Simulation summary

Q: What does r²SCAN give for Ge at the coincidence boundary between Mo (110) and 3C-SiC (111) terminated by Si (interfacial solute density of one atom per 0.84 nm², 6:5 surface cells in coincidence at 19.5°, SiC side strained by 2.3% and 0.2%) (remark: not checked against measurements; an idealized interface, with no sites tried inside the SiC; includes a transfer of charge that parted faces wouldn't have)?
A: The E_seg^FS, solute from a bulk substitutional site in Mo to the SiC fracture surface (negative = binding) is -1.23 eV.

Task: estimate the HSE result for substitutional Se on the O site in monoclinic ZrO2 (at the O site with 4 Zr neighbors (average distance 2.21 Å), spin moment 1 μB in the +5 charge state and 0 μB in the +4 charge state) (remark: it has rearranged away from the named sites; one charge is never the lowest (negative U); an unsure charge correction; such energies were too low in their lab check).
Answer: classical (Franck-Condon) emission energy for radiative electron capture at charge +5 4.07 eV

Q: What does rev-vdW-DF2 give for interstitial O in the Ru(0001) subsurface (least strongly bound atom of the O adlayer (10.5 nm⁻², 6 per cell), lowest-energy site at a depth of 2.15 to 4.3 Å, other adatoms remaining on the surface)?
A: The maximum host-atom displacement induced by all O atoms in the cell is 0.47 Å and the total strain energy of the substrate in the simulation cell, arising from all its O atoms is 2.68 eV.

Q: What does r2SCAN ΔSCF on r2SCAN+rVV10 geometries give for a C atom (bonded to O and 2 C) of intact adsorbed acetone on fluorinated (-111) surface of monoclinic HfO2 with 18.3 F atoms per nm² (0.76 nm⁻² coverage) (remark: not checked against measurements; the surface is metastable, as it has a lower form; a bond of the surface opens)?
A: The initial-state part of the C 1s shift (relative to C bonded to O and 2 C in gaseous acetone) is 2.91 eV.

Task: estimate the ωB97X-D3(BJ) result for the pre-reaction complex for the gas-phase abstraction reaction Si(OCH3)4 + Br → Si(OCH2)(OCH3)3 + HBr (in the doublet electronic state).
Answer: entropy with respect to the infinitely separated reactants (298 K, 1 bar) -104.2 J/(mol K), O–Br distance for the extra bond between the two reactants 2.59 Å, Mayer bond order for the additional inter-reactant O-Br bond 0.16, Hirshfeld group charge Q of the atoms originating from the first reactant 0.05 e and Nα − Nβ on the first reactant fragment 0.14

Task: estimate the r2SCAN+rVV10 result for a loss peak (mostly the antisymmetric C-H stretch of CH3 bonded to Si) in the infrared difference spectrum (after less before, reacting groups only, field normal to the surface, 20 cm-1 line width) of the step O-SiMe3* + SiH2Cl2 → O-SiH2Cl* + SiMe3Cl (earlier: SiMe3(NMe2) binds at O-H and loses NMe2 as HNMe2) on Q³ α-cristobalite SiO2(101) surface (4.9 SiOH nm⁻²) (1.6 nm² per periodic cell) (remark: such values missed their lab check in r2SCAN+rVV10; the product may have lower forms).
Answer: ν̃_harm 3097 cm⁻¹

Task: estimate the r²SCAN result for Zn substituting for Rh at the Σ3 (112)[1-10] symmetric tilt grain boundary in CsCl-type RhAl (substituting for Rh 1.4 Å from the boundary plane, one solute atom per 0.87 nm²) (remark: not checked against measurements).
Answer: energy change on moving the solute from a substitutional site in bulk RhAl to the segregation site -1.09 eV

Q: What does r²SCAN give for an In atom (bonded to 7 O; 3.61 Å from the defect) at interstitial H (charge -1; as H on metal; nearest metals Ga at 1.7 Å, In at 2.2 Å, In at 2.8 Å, Ga at 2.9 Å and Ga at 3.1 Å) in amorphous In-Ga oxide (In:Ga = 2:1) (remark: such values missed their lab check, which had only other elements; a learned potential made the glass; the structure isn't a minimum in HSE06; usually not the lowest form at this charge)?
A: The ¹¹⁵In C_Q is -235 MHz and the electric-field-gradient (EFG) asymmetry η is 0.62.

Q: What does optB88-vdW//rev-vdW-DF2 give for Si–F bond scission in SiF* to give Si* and F* on Co/Si-terminated CoSi2(110) (remark: not checked against measurements)?
A: The reaction energy E_rxn, non-interacting separate adsorbates is 0.44 eV.

Q: What does r²SCAN give for 3C-SiC (F-43m) with V on 3.12% of the Si sites (1.5×10²¹ cm⁻³) (periodic array of neutral dopants, at the undoped r2SCAN lattice, site symmetry -42m) (remark: not checked against measurements; another form is close in energy, and other methods may prefer it)?
A: The computed lattice-strain component of ΔEg upon doping is 0.004 eV.

Task: estimate the r²SCAN result for a freestanding [0001]-oriented nanowire, 1.07 nm in diameter, of Ti [P6_3/mmc] (24-atom repeat unit) (remark: magnetic here, unlike the bulk, perhaps spuriously).
Answer: average relaxation-induced bond strain with respect to the ideal as-cut geometry -1.9 % and maximum wire width measured from nucleus to nucleus 8.7 Å

Q: What does r2SCAN+rVV10 give for a single Al adatom on TiN(111), with a full layer of F in the places of the next N (unreacted with the surface) (remark: this method missed its lab check; the intact adatom is only metastable; an idealized termination)?
A: The adsorption energy relative to the isolated gas-phase atom (positive = exothermic) is 1.08 eV.

Q: What does GGA-PBEsol give for Ba-alloyed rock-salt CaO containing 4 Ba in place of Ca per 16 formula units (one quasirandom arrangement, vanishing stress tensor, sp. gr. P1, pseudocubic directions labeled so that a ≤ b ≤ c) (remark: the same calculation in r2SCAN+rVV10 missed its lab check)?
A: The soft-mode frequency (E ∥ a) is 141 cm⁻¹, the wavenumber of the soft transverse optical phonon polarised along b is 156 cm⁻¹, the frequency of the c-polarised soft phonon is 141 cm⁻¹, the fraction of the a-axis ionic permittivity due to the soft mode is 0.12, the proportion of the ionic dielectric response along b arising from the soft phonon is 0.08 and the relative weight of the soft mode in the phonon part of the permittivity (E ∥ c) is 0.11.

Q: What does r²SCAN give for a Zn atom (bonded to 4 O; 3.50 Å from the defect) at interstitial H (charge +1; as a hydroxyl; nearest metals Zn at 2.4 Å, Zn at 2.5 Å, In at 2.7 Å, In at 2.7 Å and Zn at 3.0 Å) in amorphous indium zinc oxide with an atomic In:Zn ratio of 1:2 (remark: such values missed their lab check; a learned potential made the glass)?
A: The ⁶⁷Zn quadrupole coupling C_Q (eQV_zz/h) is -19.9 MHz and the electric-field-gradient (EFG) asymmetry η is 0.82.

Q: What does HSE06 on r2SCAN geometries give for an In atom (bonded to 6 O at 2.11 to 2.28 Å) (the higher in coupling of 2 such) in amorphous indium gallium zinc oxide with an atomic ratio of In:Ga:Zn = 3:2:1 (pristine structure from quench run 5) (remark: such values missed their lab check, which had only other elements; a learned potential made the glass)?
A: The ¹¹⁵In C_Q is 182 MHz.

Q: What does HSE give for F on O's site next to Y on Zr's site in ZrSiO4 [I41/amd] (charge +1, spin 1/2, about C1 symmetry, nucleus: O with 1 Si at 1.67 Å, 1 Zr at 2.20 Å and 1 Y at 2.62 Å, with the most spin)?
A: The Np↑ − Np↓ in the atom's PAW sphere is 0.475 electrons.

Q: What does HSE give for substitutional Mn on the La site in hexagonal La2O3 [P-3m1] (charge +1, spin 3/2, about Cs symmetry, nucleus: La with 7 O at 2.36 to 2.70 Å, 3.95 Å from the atom with the most spin, mean of 2 alike) (remark: this charge is never the stable one)?
A: The spin-up minus spin-down electron count in the atom's Voronoi cell is 0.000 electrons and the Np↑ − Np↓ in the atom's PAW sphere is -0.001 electrons.

Q: What does r²SCAN give for the Σ = 9 (221)[1-10] symmetrical tilt boundary in fcc Cu (elongated normal to the grain boundary at 0 K with transverse dimensions constrained, 80-site bicrystal of least width 5.1 Å, boundaries separated by 12 Å, 450 eV plane-wave cutoff, strain based on the clean bicrystal's length, positive values tensile) (remark: not fully relaxed)?
A: The normal stress under 18% tensile strain is 12.0 GPa.

Task: estimate the transition-state theory on HSE06-D3(BJ)//r2SCAN+rVV10 with a CCSD(T) cluster correction result for the etch step (*N)SiF3 + HCl(g) → *NH + SiClF3(g) (HCl breaking the last Si-N back bond; once the site has reacted with 2 HF) on (0001)-oriented β-Si3N4 capped with F and NH at respective areal densities of 6.0 and 6.0 per nm² (A_cell = 1.50 nm²) (remark: r2SCAN+rVV10 missed its lab check on barriers).
Answer: log10 of the elementary-step rate per free surface site in s⁻¹ from the gas at p = 1 Torr and T = 25 °C -20.5, log10 of the elementary-step rate per free surface site in s⁻¹ from the gas at p = 1 Torr and T = 250 °C -10.7, log10 of the elementary-step rate per free surface site in s⁻¹ from the gas at p = 1 Torr and T = 600 °C -5.5, log10 of the elementary-step rate constant in s⁻¹ from the adsorbed state at T = 25 °C -15.7, log10 of the elementary-step rate constant in s⁻¹ from the adsorbed state at T = 250 °C -4.3 and log10 of the elementary-step rate constant in s⁻¹ from the adsorbed state at T = 600 °C 1.7

Task: estimate the r2SCAN+rVV10 result for the reaction As (adatom) + Sb (top layer) → As (top layer) + Sb (adatom) (incorporation of an adatom) on clean GaSb(110) (1.58 nm² cell) (remark: not checked against measurements; includes a rearrangement of the surface).
Answer: incorporation energy (negative if favourable) -0.27 eV

Q: What does LAK ΔSCF on r2SCAN geometries give for a Ga atom (with a share of the trapped electrons; neighbours O at 1.89, 1.89 and 1.93 Å; nearest metal Ga at 2.54 Å; 4.1 Å from the defect) at interstitial H (charge -1; as a hydroxyl; nearest metals Ga at 2.4 Å, Ga at 2.5 Å, Ga at 2.7 Å, Ga at 2.7 Å and Ga at 2.8 Å) in amorphous Ga2O3 (remark: not checked against measurements; a learned potential made the glass; metals trap two of the electrons; without the cell's charged background, about 0.2 eV higher per unit of positive charge)?
A: The gallium 2p core-level binding energy minus its mean value in the film without defects is -1.04 eV.

Task: estimate the RPBE//r2SCAN+rVV10 result for the reaction O-H* + Sn(OMe)4 → O-Sn(OMe)3* + MeOH (first ligand exchange) on a-InGaZnO4 at a surface coverage of 6.9 OH/nm² (A_cell = 1.16 nm²) (remark: not checked against measurements; one patch of a glass that a learned potential made).
Answer: reactant adsorption energy (negative if bound) -0.43 eV, E(separated products) − E(separated reactants) -0.11 eV, energy of reaction ΔEr at the most favourable site studied (reactants and products both separated) -0.42 eV, reaction energy from isolated reactants to adsorbed products (before desorption) -0.10 eV and E_des of the gas-phase product -0.01 eV

Q: What does HSE06 on r2SCAN geometries give for an O atom (bonded to 2 In and 1 Zn; 3.88 Å from the defect) at interstitial H (charge -1; as H on metal; nearest metals Zn at 1.7 Å, Zn at 1.7 Å, Zn at 2.9 Å, Zn at 3.1 Å and Zn at 3.2 Å) in amorphous In-Zn oxide (In:Zn = 1:5) (remark: such values missed their lab check; a learned potential made the glass; usually not the lowest form at this charge)?
A: The ¹⁷O quadrupole coupling C_Q (eQV_zz/h) is 4.53 MHz.

Task: estimate the r2SCAN+rVV10 result for the removal of one surface atom as NH3(g) on AlN(0001) with 3 F per 4 outermost Al atoms, after adsorbing 4.0 HF per nm² (1.00 nm² slab cell) (remark: not checked against measurements; a rebuilt layer, which a real surface needn't reach; an upper bound; the polar slab has an unscreened field).
Answer: E_rem, lowest value among the sites found, any ligands sourced from the surface 2.76 eV

Q: What does HISS give for a Si vacancy near the SiO2/Si0.75Ge0.25(110) interface (Si0.75Ge0.25 strained to Si) (in Si0.75Ge0.25, 0.8 Å off interface 2, site with 1 O and 3 Si bonds, EF − E_VBM(Si0.75Ge0.25) = 0, Si as reservoir) (remark: one site in one model; not converged with the cell's size; not checked against measurements)?
A: The defect formation energy in charge state -2 is 5.63 eV.

Q: What does LC-ωPBE-D3(BJ)/SMD//B3LYP-D4 give for the HF2⁻-mediated breaking of the Si–H bond of SiH(NH2)2–H in water (cluster model for H-rich nitride or polysilazane) (3 additional explicit H₂O, etchant at 1 mol L⁻¹, associative reaction path) (remark: this method missed its lab check; the change with temperature is unreliable; probably overstates the barrier, as another protonated group would leave first)?
A: The log10(k_Eyring/s⁻¹) per bond at 80 °C with 1 mol/L etchant is -0.7.

Task: estimate the r²SCAN result for the Mo adatom on Si-terminated C11b MoSi2(101) (ideal cut, lowest-energy termination) (remark: this method missed its lab check on pure metals' adatoms; a lower path may exist; this ideal face wouldn't be stable in equilibrium; may not be converged with the cell's size).
Answer: diffusion activation energy Q = E_f + Em across [010], stoichiometric crystal at 300 °C 3.77 eV

Q: What does HISS give for V_Ga near the SiO2/GaN interface on the polar faces of GaN (6.0 Å into GaN off interface 1, the Ga polar face (0001) of GaN abutting SiO2, 4 N bonds, Fermi level at the valence-band edge of GaN, Ga referenced to α-Ga) (remark: one site in one model; the defect moves or rebonds away from this site; not converged with the cell's size; an unsure charge correction; a hybrid's energy for a metal is a doubtful reference; not checked against measurements)?
A: The defect formation energy in charge state +4 is 3.48 eV and the defect formation energy in charge state +3 is 4.10 eV.

Q: What does r2SCAN on HSE06 geometries give for the N–vacancy pair in diamond-cubic Ge (at the measured lattice, charge -2, spin 1/2, about Cs symmetry, nucleus: Ge with 4 Ge at 2.46 to 2.50 Å, 4.44 Å from the atom with the most spin, mean of 2 alike) (remark: probably depends on the cell's size; sensitive to the k-mesh)?
A: The spin-up minus spin-down electron count in the atom's Voronoi cell is 0.016 electrons.

Q: What does rev-vdW-DF2 give for an ordered monolayer of the phosphonic acid C10H6F17O3P (R-PO(OH)2 → RPO3H* + H*, R = 1H,1H,2H,2H-perfluorodecyl, H* on a surface anion) on bare rutile SnO2(110) (packing density 2.33 molecules/nm², 1 per supercell) (remark: this kind of calculation missed its lab check; sensitive to the slab's thickness; protons moved, so the layer isn't quite the equation's product)?
A: The d_SAM (top uncoated-surface atom to top adsorbate atom, excl. H) is 10.1 Å.

Task: estimate the LAK ΔSCF on r2SCAN geometries result for the metal atom (of those within 4 Å) whose 1s level changes most at an O vacancy (charge +2) in amorphous indium gallium zinc oxide with an atomic ratio of In:Ga:Zn = 5:1:6 (remark: not checked against measurements; a learned potential made the glass; some sites aren't minima in HSE06; some sites include a lasting rearrangement of the glass).
Answer: 1σ spread of the In 3d core-level binding-energy shift over 14 sites where that atom is In 0.23 eV

Q: What does HSE give for a defect pair of substitutional Cd on the Ga site and F in an interstitial position in α-GaN (charge -1, spin 1/2, about C1 symmetry, nucleus: Ga with 4 N at 1.93 to 1.95 Å, 4.54 Å from the atom with the most spin) (remark: the isotropic part lacks core polarization)?
A: The ⁶⁹Ga principal hyperfine coupling constant (smallest in magnitude) is 6.92 MHz, the gallium-69 hyperfine parameter along the principal axis of second-strongest coupling is 7.25 MHz and the ⁶⁹Ga A-tensor eigenvalue of largest magnitude is 20.3 MHz.